## TiN (Fm3̄m, cubic), ordered Mo-for-Ti substitution (1 per 8 Ti sites), neutral Ti7MoN8 cell of symmetry Fm-3m, in tension along [100], other stresses relaxed
PBEsol results
true stress at 1% elongation: 5.90 GPa
true stress at 2.5% elongation: 13.4 GPa
true stress at 5% elongation: 23.2 GPa
true stress at 7.5% elongation: 29.8 GPa
true stress at 10% elongation: 33.6 GPa
true stress at 12.5% elongation: 35.3 GPa

## Al₃Ta (I4/mmm, tetragonal), D022 structure, uniaxial tension along [001] at a constant hydrostatic tension of 2 GPa, all other stress components relaxed, stress and strain measured from the hydrostatic state
RPBE results
true stress at 1% elongation: 2.34 GPa
true stress at 2.5% elongation: 5.65 GPa
true stress at 5% elongation: 10.6 GPa
true stress at 7.5% elongation: 14.9 GPa
true stress at 10% elongation: 18.4 GPa
true stress at 12.5% elongation: 21.2 GPa

## Ti₂N (P4₂/mnm, tetragonal), anti-rutile-type structure, in tension along [001], other stresses relaxed
r2SCAN results
true stress at 15% elongation: 35.9 GPa
true stress at 17.5% elongation: 38.2 GPa
true stress at 20% elongation: 40.0 GPa
true stress at 22.5% elongation: 41.0 GPa
true stress at 25% elongation: 41.7 GPa
true stress at 27.5% elongation: 41.9 GPa

## GaAs (F-43m), ordered alloy with Te on 1 of 8 As sites, neutral Ga8As7Te cell of symmetry F-43m, in tension along [111], other stresses relaxed
RPBE results
true stress at 13.8% elongation: 7.51 GPa
true stress at 15% elongation: 7.43 GPa
true stress at 16.2% elongation: 7.14 GPa
true stress at 17.5% elongation: 6.65 GPa

## ZnO (P63mc), wurtzite structure, in uniaxial strain normal to (0001), lateral lattice held
r2SCAN results
true stress at 15% elongation: 23.5 GPa
true stress at 18% elongation: 13.3 GPa

## Al₃Ti (I4/mmm, tetragonal), D0₂₂, uniaxial tension along [110], other stresses relaxed
r2SCAN results
remark: run without spin, though a magnetic state lies lower at the highest stress
true stress at 15% elongation: 20.7 GPa
true stress at 17.5% elongation: 21.1 GPa
true stress at 20% elongation: 20.6 GPa

## RuO₂ (P4₂/mnm, tetragonal), rutile-type structure, uniaxial tension along [001], other stresses relaxed
r2SCAN results
remark: past the first instability in r2SCAN
true stress at 15% elongation: 52.6 GPa
true stress at 17.5% elongation: 56.0 GPa
true stress at 20% elongation: 57.7 GPa
true stress at 21.2% elongation: 58.2 GPa
true stress at 22.5% elongation: 57.7 GPa
true stress at 23.8% elongation: 55.7 GPa

## GaN (F4̄3m, cubic), [110] tensile deformation with full transverse and shear relaxation
RPBE results
true stress at 30% elongation: 28.9 GPa
true stress at 32.5% elongation: 28.5 GPa

## Si (P63/mmc), hexagonal-diamond structure, in tension along [0001], other stresses relaxed
RPBE results
true stress at 15% elongation: 18.1 GPa
true stress at 17.5% elongation: 18.5 GPa
true stress at 20% elongation: 18.2 GPa
true stress at 22.5% elongation: 17.2 GPa

## WS₂ (P6₃/mmc, hexagonal), 2H, uniaxial tensile stress along [0001]
r2SCAN+rVV10 results
true stress at 1% elongation: 0.46 GPa
true stress at 2.5% elongation: 0.96 GPa
true stress at 5% elongation: 1.49 GPa
true stress at 7.5% elongation: 1.75 GPa
true stress at 8.8% elongation: 1.79 GPa
true stress at 10% elongation: 1.81 GPa

## GaS (P6₃/mmc, hexagonal), β-GaS type, [0001] tension, other stress components relaxed
r2SCAN+rVV10 results
true stress at 1% elongation: 0.42 GPa
true stress at 1.75% elongation: 0.57 GPa
true stress at 2.5% elongation: 0.62 GPa
true stress at 3.8% elongation: 1.01 GPa

## CoAl (Pm-3m), in uniaxial strain normal to (111), lateral lattice held
PBEsol results
true stress at 36% elongation: 33.0 GPa

## CeO₂ (Fm3̄m, cubic), fluorite structure, uniaxial tension along [100], all other stress components relaxed
RPBE results
remark: past the first instability in r2SCAN
true stress at 7.5% elongation: 19.3 GPa
true stress at 10% elongation: 25.0 GPa
true stress at 12.5% elongation: 30.5 GPa
true stress at 15% elongation: 35.6 GPa
true stress at 17.5% elongation: 40.3 GPa
true stress at 20% elongation: 44.5 GPa

## Ti2AlN (P63/mmc), MAX-phase structure, in tension along [10-10], other stresses relaxed
r2SCAN results
true stress at 30% elongation: 24.9 GPa

## Al₂Cu (I4/mcm, tetragonal), C16 phase, under uniaxial tensile stress along [001]
PBEsol results
remark: the structure may change to another form before the highest stress
true stress at 12.5% elongation: 7.74 GPa

## InP (F4̄3m, cubic), ordered B-for-In substitution (1 per 8 In sites), charge-neutral In₇BP₈ cell with F4̄3m symmetry, under [111] uniaxial tensile stress, remaining stresses zero
r2SCAN results
remark: the structure may change to another form before the highest stress
true stress at 5.3% elongation: 2.83 GPa
true stress at 7.8% elongation: 4.38 GPa
true stress at 10.3% elongation: 6.22 GPa
true stress at 12.8% elongation: 7.85 GPa
true stress at 15.3% elongation: 9.22 GPa
true stress at 17.8% elongation: 10.3 GPa

## AlAs (F4̄3m, cubic), tensile axis [100], superimposed isotropic tension held at 2 GPa, remaining stresses relaxed, with the hydrostatically expanded crystal as the stress and strain reference
r2SCAN results
true stress at 1% elongation: 0.82 GPa
true stress at 2.5% elongation: 2.10 GPa
true stress at 5% elongation: 4.34 GPa
true stress at 7.5% elongation: 6.71 GPa
true stress at 10% elongation: 9.08 GPa
true stress at 12.5% elongation: 11.5 GPa

## Co (P6₃/mmc, hexagonal), [0001] tensile deformation with full transverse and shear relaxation
PBEsol results
remark: past the first instability in PBEsol
true stress at 27.5% elongation: 40.7 GPa
true stress at 30% elongation: 40.4 GPa
true stress at 32.5% elongation: 40.0 GPa
true stress at 35% elongation: 39.3 GPa

## Cu (Fm3̄m, cubic), ordered Mn-for-Cu substitution (1 per 16 Cu sites), charge-neutral Cu₁₅Mn supercell (Im-3m) under uniaxial tensile stress along [110]
r2SCAN results
true stress at 1% elongation: 1.37 GPa
true stress at 2.5% elongation: 3.00 GPa
true stress at 5% elongation: 4.63 GPa
true stress at 6.2% elongation: 4.93 GPa
true stress at 6.9% elongation: 4.96 GPa
true stress at 7.5% elongation: 4.97 GPa

## AlTi (P4/mmm, tetragonal), L1_0 structure, uniaxial strain normal to (100), lateral lattice fixed
PBEsol results
true stress at 18% elongation: 22.0 GPa

## NbN (Fm3̄m, cubic), uniaxial tension along [111] superimposed on a constant hydrostatic pressure of 4 GPa, other stress components relaxed, stress and strain relative to the hydrostatic state
PBEsol results
remark: in r2SCAN the structure is unstable, or nearly so, even before it's strained
true stress at 1% elongation: 1.96 GPa
true stress at 2.5% elongation: 5.15 GPa
true stress at 5% elongation: 11.0 GPa
true stress at 7.5% elongation: 16.0 GPa
true stress at 10% elongation: 20.1 GPa
true stress at 11.2% elongation: 20.9 GPa

## TaKO₃ (Pm3̄m, cubic), cubic perovskite structure, stretched along [111] with the remaining stresses relaxed to zero
RPBE results
remark: past the first instability in r2SCAN
true stress at 30% elongation: 54.6 GPa
true stress at 32.5% elongation: 57.1 GPa
true stress at 35% elongation: 59.2 GPa
true stress at 37.5% elongation: 61.0 GPa
true stress at 40% elongation: 62.3 GPa
true stress at 42.5% elongation: 63.1 GPa

## VSi₂ (P6₂22, hexagonal), C40 phase, under uniaxial tensile stress along [101̄0]
RPBE results
true stress at 1% elongation: 3.20 GPa
true stress at 2.5% elongation: 7.46 GPa
true stress at 5% elongation: 13.2 GPa
true stress at 7.5% elongation: 17.6 GPa
true stress at 10% elongation: 20.7 GPa
true stress at 12.5% elongation: 22.7 GPa

## NiSi (Pnma), MnP-type structure, axes b < a < c, in uniaxial strain normal to (001), lateral lattice held
PBEsol results
remark: the structure may change to another form before the highest stress; not well converged with the k-mesh, so an early peak may not be real; past the first instability in r2SCAN
true stress at 18% elongation: 21.9 GPa
true stress at 19.5% elongation: 21.6 GPa
true stress at 21% elongation: 21.7 GPa
true stress at 21.8% elongation: 21.8 GPa
true stress at 22.5% elongation: 21.7 GPa
true stress at 22.9% elongation: 22.1 GPa